Calculated properties

compound	symmetry	case	theory	result	observed
SnO2 (tin(IV) oxide)	Pbcn	-	r²SCAN+rVV10	density 7.03 g/cm³; energy above competing phases 13 meV/atom; cohesive energy 4.99 eV/atom	SnO2 (P42/mnm): cohesive energy = 4.76 eV per atom (heats of formation); SnO2 (cassiterite, P42/mnm): density = 7.02 g/cm³ (mean value for mineral)
TlGd4Al3Ta2O16	C2/c	-	r²SCAN+rVV10	density 8.20 g/cm³; energy above competing phases 25 meV/atom; cohesive energy 6.97 eV/atom	-
Ca6La14Sn7GeO42	R3	-	hybrid DFT (HSE06)	density 6.16 g/cm³	-
Hf5N6	C2/m	-	DFT (r2SCAN)	density 11.90 g/cm³; energy above competing phases 11 meV/atom; cohesive energy 7.39 eV/atom; states at Fermi level 0.22 per eV per atom	-
La2TiTa3N8	Cm	-	DFT-PBEsol	density 9.64 g/cm³; energy above competing phases 20 meV/atom; states at Fermi level 0.08 per eV per atom	-
ZrFe4Si2	P42/mnm	non-spin-polarized	DFT (r2SCAN)	density 7.19 g/cm³; cohesive energy 4.98 eV/atom; states at Fermi level 1.251 per eV per atom	ZrFe4Si2 (P42/mnm): density = 6.63 g/cm³
Na3Zn4InF12	Pmc21	-	r²SCAN+rVV10	density 4.65 g/cm³; energy above competing phases 31 meV/atom; cohesive energy 3.82 eV/atom	-
Li2ZnSe2	Pmn21	-	r²SCAN+rVV10	density 3.94 g/cm³; energy above competing phases 38 meV/atom; cohesive energy 3.21 eV/atom	-
MoAs2S	P-1	-	DFT (r2SCAN)	density 5.60 g/cm³; cohesive energy 4.02 eV/atom; states at Fermi level 0.148 per eV per atom	-
TiMnFe4Si2	P4/mmm	-	DFT (r2SCAN)	density 7.23 g/cm³; energy above competing phases 65 meV/atom; cohesive energy 4.82 eV/atom; states at Fermi level 0.55 per eV per atom	-
Pt15Hg2Pb4Bi8Te2	R-3m	-	r²SCAN+rVV10	density 14.64 g/cm³; energy above competing phases 41 meV/atom; cohesive energy 4.46 eV/atom; states at Fermi level 0.41 per eV per atom	-
Sr4PtBO3N	Imm2	-	r²SCAN+rVV10	density 5.48 g/cm³; energy above competing phases 255 meV/atom; cohesive energy 5.38 eV/atom	-
MnIrSi	Pnma	-	DFT (r2SCAN)	density 10.71 g/cm³; energy above competing phases -122 meV/atom; cohesive energy 5.72 eV/atom; states at Fermi level 0.05 per eV per atom	-
Ba2Sr2O(O2)3	P4/m	-	r²SCAN+rVV10	density 5.08 g/cm³; energy above competing phases 91 meV/atom; cohesive energy 4.81 eV/atom	-
KBa6TaSi6F42	R-3	-	DFT (r2SCAN)	density 4.51 g/cm³; energy above competing phases 10 meV/atom; cohesive energy 5.32 eV/atom	-
ZrMo2O8 (zirconium(IV) molybdate)	P4/nnc	-	DFT (r2SCAN)	density 4.13 g/cm³; energy above competing phases 14 meV/atom; cohesive energy 6.13 eV/atom	ZrMo2O8 (monoclinic, C2/c): density = 4.771 g/cm³ (powder, X-ray density, X-ray diffraction)